Simulation summary

## InGaF<sub>6</sub> (R-3), neutral V<sub>Ga</sub>, Ga-rich
r²SCAN results
formation enthalpy: 14.79 eV

## TiRhSi (Pnma), neutral Si vacancy, Si-rich
r²SCAN results
formation enthalpy: 3.40 eV

## lanthanum yttrium oxide (Ibca), neutral V<sub>Y</sub>, site 8e at 0 0.25 0.28, Y-rich
r²SCAN results
formation enthalpy: 12.68 eV

## AgHg<sub>2</sub>AlS<sub>4</sub> (I-42m), neutral V<sub>Ag</sub>, Ag-rich
r²SCAN results
formation enthalpy: 1.12 eV

## TaPNCl<sub>7</sub> (P2<sub>1</sub>/c), neutral V<sub>P</sub>, P-rich
r²SCAN+rVV10 results
formation enthalpy: 5.81 eV

## Ba<sub>4</sub>HfO<sub>6</sub> (R-3c), neutral V<sub>Ba</sub>, site 6a at 0 0 0.25, Ba-rich
r²SCAN results
formation enthalpy: 6.43 eV

## A15 trivanadium silicide (Pm-3n), neutral v<sub>Si</sub>, Si-rich
r²SCAN results
remark: ends as V on Si's site beside a vacancy of V
formation enthalpy: 4.42 eV

## Y<sub>2</sub>Cu<sub>2</sub>O<sub>5</sub> (Pna2<sub>1</sub>), neutral V<sub>O</sub>, site 4a at 0.12 0.35 0.16, O-rich
r²SCAN results
formation enthalpy: 3.28 eV

## EuMoO<sub>4</sub>F (P2<sub>1</sub>/c), neutral V<sub>Mo</sub>, Mo-rich
r²SCAN results
formation enthalpy: 8.95 eV

## SrBi2Ta2O9 (Aea2), neutral Ta vacancy, Ta-rich
r²SCAN results
remark: Another defect let the crystal relax to a form that is 5 meV per atom lower, so the crystal is unstable at 0 K
formation enthalpy: 14.95 eV

## CaAl12O19 (P63/mmc), neutral Ca vacancy, Ca-rich
r²SCAN results
formation enthalpy: 9.80 eV

## SrMgSi (Pnma), neutral V<sub>Sr</sub>, Sr-rich
r²SCAN results
formation enthalpy: 2.29 eV